Simulation summary

RPBE//rev-vdW-DF2 predicts that the bond-breaking step RuO4* → RuO3* + oxygen adatom on ruthenium (0001) with a preadsorbed NH density of 7.9 nm⁻² (1.02 nm² of surface per periodic cell) (remark: the layer rearranges into a higher form than its reference, and a lower one may exist; the top lies below the separated reactants or products) has an Ea,app (from the gas-phase reactant) of -1.39 eV.

optB88-vdW//rev-vdW-DF2 gives *BCl3 → *BCl2 + *Cl on Mo(321) predosed with boron to 23.4 atoms nm⁻² (1.11 nm² of surface per periodic cell) (remark: the same calculation in rev-vdW-DF2 missed its lab check on clean surfaces' barriers; the layer has a lower arrangement that the search missed; the saddle has no imaginary mode on a rigid slab; the surface itself rearranges; counts from the reactant's rearranged layer) an Ea,app (from the gas-phase reactant) of -0.78 eV.

RPBE//rev-vdW-DF2 gives the reaction SiH3Cl* → SiH2Cl* + H* on Si-terminated tetragonal MoSi2(112) precovered with 16.9 Si per nm² (1.24 nm² cell) (remark: the layer has a lower arrangement that the search missed; the surface itself rearranges; counts from the reactant's rearranged layer) an Ea,app (from the gas-phase reactant) of 0.67 eV and a transition-state destabilization relative to the clean surface, both energies referenced to the gas (positive = less stable) of 0.19 eV.

optB88-vdW//rev-vdW-DF2 gives the reaction chd* → cyclo[CH2CHCHCHCHCH]* + H* on Ir(111) precovered with 11.6 F per nm² (1.03 nm² cell, chd: 1,3-cyclohexadiene) (remark: the same calculation in rev-vdW-DF2 missed its lab check on clean surfaces' barriers; any barrier to entering the layer is left out) an Ea,app (from the gas-phase reactant) of -2.56 eV.

rev-vdW-DF2 gives the reaction Cu(hfac)2* → Cu(CF3C(O)CC(CF3)O)(hfac)* + H* on Al-terminated θ-CuAl2(001) precovered with 21.9 Cu per nm² (1.83 nm² cell, hfac: hexafluoroacetylacetonate) (remark: this method missed its lab check on clean surfaces' barriers; the surface itself rearranges; counts from the reactant's rearranged layer; the layer is metastable) an Ea,app (from the gas-phase reactant) of -1.74 eV.

RPBE//rev-vdW-DF2 gives the TiSi2(111) surface reaction Si2H6* → SiH3SiH2* + H* (C54 structure, Si-terminated slab, 10.3 at./nm² of preadsorbed Cl) (1.36 nm² of surface per periodic cell) (remark: the layer has a lower arrangement that the search missed; the barrier may be too high, as the path starts above the reactants' lowest state; the surface itself rearranges; counts from the reactant's rearranged layer; the top may be too high, as its layer is in a higher form than the reactant's; may include a further rebuilding of the surface) an Ea,app (from the gas-phase reactant) of 2.57 eV.

rev-vdW-DF2 gives the reaction Rh(cod)(Cp)* → Rh(cyclo[CCHCHCHCH])(cod)* + H* on Rh(111) precovered with 1.3 (Cp) per nm² (1.57 nm² cell, cod: 1,5-cyclooctadiene) (remark: this method missed its lab check on clean surfaces' barriers; any barrier to entering the layer is left out) an Ea,app (from the gas-phase reactant) of -0.88 eV.

RPBE//rev-vdW-DF2 predicts that the reaction HCl* → Cl* + H* on Al/Ni-terminated NiAl(110) precovered with 8.5 O per nm² (0.94 nm² of surface per periodic cell) (remark: the barrier may be too high, as the path starts above the reactants' lowest state; the surface itself rearranges; the layer rearranges into a higher form than its reference, and a lower one may exist) has an Ea,app (from the gas-phase reactant) of 0.87 eV and a transition-state destabilization relative to the clean surface, both energies referenced to the gas (positive = less stable) of 0.56 eV.

optB88-vdW//rev-vdW-DF2 gives the reaction Co(EtCp)2* → Co(cyclo[C(CHCH3)CHCHCHCH])(EtCp)* + H* on Al/Co-terminated CoAl(110) precovered with 1.9 CH3CH(CH2)CH3 per nm² (1.6 nm² cell) (remark: the same calculation in rev-vdW-DF2 missed its lab check on clean surfaces' barriers; the program warned about an electronic state; any barrier to entering the layer is left out) an Ea,app (from the gas-phase reactant) of -0.73 eV.

rev-vdW-DF2 gives the reaction Al(Me-amd)Cl2* → AlCl2* + Me-amd* on Al/Sc-terminated Al3Sc(111) (Me-amd: N,N'-dimethylacetamidinate) (remark: this method missed its lab check) an Ea,app (from the gas-phase reactant) of -1.11 eV.

r2SCAN+rVV10//rev-vdW-DF2 gives Al(acac)I* + I* formation from Al(acac)I2* at the Al/Rh-terminated (110) facet of RhAl (acac: acetylacetonate) (remark: the same calculation in rev-vdW-DF2 missed its lab check; the barrier may be too low, as DFT didn't follow the whole path) an Ea,app (from the gas-phase reactant) of -3.25 eV.

RPBE//rev-vdW-DF2 gives the reaction MoH2Cp2* → MoH2(cyclo[CCHCHCHCH])(Cp)* + H* on Si-terminated Mo5Si3(110) (remark: the saddle has no imaginary mode on a rigid slab) an Ea,app (from the gas-phase reactant) of 1.02 eV.